Calculated properties

When Ba4 O12 Pu1 Ru3 in R$\bar{3}$m, No. 166 is calculated with r2SCAN+U, the Pu magnetic moment is 3.43 Bohr magnetons.
We ran DFT-r2SCAN on CaAl12O19 in P63mc and found that its electron eff. mass (ab plane) is 0.42 mₑ and its electron m* (∥ c) is 0.54 mₑ.
When Cu1 Ga1 Sr1 Zn1 in R3m, No. 160 is calculated with DFT-r2SCAN, the unscreened free-carrier plasma energy ħω_p is 5.16 eV, the lowest of the three principal unscreened plasma energies is 3.34 eV, the energy of the lowest plasmon mode is 11.23 eV, the quasi-static Q$_{LSPR}$ (−ε$_{1}$/ε$_{2}$) at 633 nm is 0.64, the solar-weighted absorptance of an optically thick sample is 39 % and the luminous transmittance T$_{lum}$ for a 10 nm thin film is 42 %.
We ran DFT-r2SCAN on N4 Nb1 Sc2 Ti1 in P2/m, No. 10 and found that its bulk modulus K is 262 GPa.
We ran r2SCAN+U on O32 Sb7 V9 in P$\bar{1}$, No. 2 and found that its effective electron mass in the a direction is 3.2 mₑ.
When Ba1 Co1 O6 W1 in C2, No. 5 is calculated with DFT-HSE06, the theoretical band gap is 3.11 eV.
When In4GeSb2Te in I-42m is calculated with r2SCAN+rVV10, the In 5s PDOS per atom integrated over occupied states is 1.1, the centroid of the occupied In 5s PDOS (E$_{VBM}$ = 0) is -5.76 eV, the In 5p PDOS per atom integrated over occupied states is 1.8, the Ge 4s PDOS per atom integrated over occupied states is 1.3, the centroid of the occupied Ge 4s PDOS (E$_{VBM}$ = 0) is -8.37 eV and the Ge 4p PDOS per atom integrated over occupied states is 3.0.
When C$_{8}$H$_{16}$CuN$_{4}$O$_{2}$ in P$\bar{1}$, No. 2 is calculated with r2SCAN+rVV10 shifted to the HSE06 gap, the direct absorption onset at α = 1 μm⁻¹ is 3.57 eV, the theoretical absorption edge offset above E$_{g}$ is 0.04 eV, the direct absorption onset at α = 10 μm⁻¹ is 4.54 eV, the direct absorption coefficient at 589 nm is 0.00 per μm and the ideal solar cell efficiency η (thickness L = 0.5 μm, direct absorption) is 0.2 %.
When AgZrCl5 in C2/c is calculated with r2SCAN+rVV10, the electron m* (∥ c) is 0.86 mₑ, the b-axis electron effective mass is 1.0 mₑ and the m$_{e}$* (⊥ bc) is 20 mₑ.
We ran DFT-r2SCAN on Al1 La2 Pd2 in C2/c, No. 15 and found that its shear modulus G is 25.3 GPa, its elastic modulus is 68.7 GPa, its lateral contraction ratio ν is 0.36, its volumetric mass density is 7.40 g/cm3, its bulk modulus −V(∂P/∂V) is 79.5 GPa and its universal anisotropy is 0.15.
We ran DFT-r2SCAN on As4 Hf2 Ni3 Pd1 Ti1 in Pm, No. 6 (remark: metallic, and in good metals electrons carry most of the heat) and found that its Pugh's ratio B/G is 2.18, its compressional wave velocity is 5.00 km s⁻¹, its transverse sound velocity is 2.67 km s⁻¹, its v$_{m}$ is 2.98 km s⁻¹, its Debye temperature is 353 K and its minimum lattice thermal conductivity is 0.91 W/(m·K).
When Ag2 Pd3 Te8 in C2/m, No. 12 is calculated with r2SCAN+rVV10, the volume is 26.0 Å3/atom.
When TlPbI2Cl in Cmcm is calculated with r2SCAN shifted to the HSE06 gap with spin–orbit coupling, the n(0) is 2.47, the high-frequency dielectric constant is 6.11, the refractive index n (λ = 589 nm) is 2.77, the optical anisotropy Δn in the long-wavelength limit is 0.249, the 589 nm birefringence is 0.426 and the direct absorption onset at α = 1 μm⁻¹ is 2.42 eV.
We ran DFT-r2SCAN on Ca2 La1 Pd2 in P2$_{1}$/m, No. 11 and found that its 450 nm reflectance is 38 %, its 550 nm reflectance is 48 %, its 633 nm reflectance is 53 % and its 650 nm reflectance is 54 %.
When MnV2TeO7 in P-1 is calculated with r2SCAN+U, the single-crystal elastic constant C45 is 0.0 GPa, the single-crystal elastic constant C46 is -3.6 GPa and the single-crystal elastic constant C56 is 0.2 GPa.
When Er2 Mo1 O6 in C2/c, No. 15 is calculated with DFT-r2SCAN, the formation energy from the elements is -3.25 eV atom⁻¹.
We ran DFT-r2SCAN on Au1 Ga4 Ir3 La2 in P$\bar{4}$m2, No. 115 and found that its ρλ product along the least favorable axis is 30.0 ×10⁻¹⁶ Ω m².
When Ho5 O12 Re2 in C2/m, No. 12 is calculated with DFT-r2SCAN (remark: 4f levels left out; 4f moments left out), the linear pressure coefficient of E$_{g}$ is -4.5 meV/GPa, the theoretical bandgap volume deformation potential α$_{V}$ is 0.84 eV, the theoretical direct-gap volume deformation potential a$_{V}$ is 0.82 eV, the relative change in magnetic moment per unit volumetric strain, (dM/M)/(dV/V) is 0.30 and the bulk modulus −V(∂P/∂V) is 187 GPa.
We ran DFT-r2SCAN on Sc2Rh5GeB2 in P4/mbm and found that its V$_{zz}$ at the Sc nucleus is -2.06 ×10²¹ V/m², its quadrupole asymmetry parameter for scandium is 0.38, its magnitude of C$_{Q}$(Sc) is 10.9 MHz, its maximum scandium nuclear quadrupole resonance (NQR) frequency is 2.31 MHz, its V$_{zz}$ at the Ge nucleus is 6.22 ×10²¹ V/m² and its quadrupole asymmetry parameter for germanium is 0.00.
When Ba3 Mn1 S6 Th1 in R$\bar{3}$c, No. 167 is calculated with r2SCAN+rVV10, the ΔE$_{hull}$ is 1 meV per atom, the cohesive energy (E$_{coh}$) is 5.40 eV atom⁻¹, the volumetric mass density is 5.07 g/cm3 and the E$_{form}$ (SOC) is -2.219 eV atom⁻¹.
When Ge4 La3 in Immm, No. 71 is calculated with DFT-r2SCAN, the La 5d partial density of states at the Fermi level per eV per La atom is 0.59, the La 4f partial density of states at the Fermi level per eV per La atom is 0.093, the Ge 4s partial density of states at the Fermi level per eV per Ge atom is 0.030 and the Ge 4p partial density of states at the Fermi level per eV per Ge atom is 0.26.
We ran DFT-r2SCAN on MgTiPtGa in F-43m and found that its average QTAIM atomic volume of Mg is 5.2 Å3, its average QTAIM atomic volume of Ti is 10.6 Å3, its average QTAIM atomic volume of Pt is 28.0 Å3 and its average QTAIM atomic volume of Ga is 19.8 Å3.
We ran DFT-r2SCAN on Mn1 Pt4 Si3 Sr2 in P$\bar{4}$m2, No. 115 and found that its shear modulus G is 37.9 GPa, its elastic modulus is 103 GPa, its lateral contraction ratio ν is 0.36, its volumetric mass density is 9.73 g/cm3, its bulk modulus −V(∂P/∂V) is 122 GPa and its universal anisotropy is 1.1.
When Sb2(SO4)3 in P21/c is calculated with r2SCAN shifted to the HSE06 gap, the principal refractive index at 589 nm (62° from a) is 1.85, the refractive index for 589 nm light polarised parallel to the b-axis is 1.85 and the refractive index (589 nm, 26° from c) is 1.86.